DFT results

compound  symmetry  functional  remark  enthalpy of formation [eV/atom]
W4Pt4Ag3Au  I4mm, No. 107  PET-MAD-S 1.6 (machine-learned potential)  -  -0.1
Ti2ZrCoRh2  I4mm  MACE-MPA-0 (machine-learned potential)  -  -0.6
Hf3N  P6_322, No. 182  optPBE-vdW  doubtful: it includes the strain energy of another functional's geometry  -1.0
Cs3AgO  P6_3/mmc, No. 194  LDA  doubtful: it includes the strain energy of another functional's geometry  -0.7
RhPt2Al4  R-3m, No. 166  TM  doubtful: it includes the strain energy of another functional's geometry  -1.0
Ce2Ru2Al  Cmce, No. 64  SG4  doubtful: it includes the strain energy of another functional's geometry  -0.4
VSeSH  Pm, No. 6  MACE-MPA-0+D3(BJ) (machine-learned potential)  -  -0.6
Cu3NiO4  Fmmm, No. 69  r2SCAN+rVV10  -  -0.9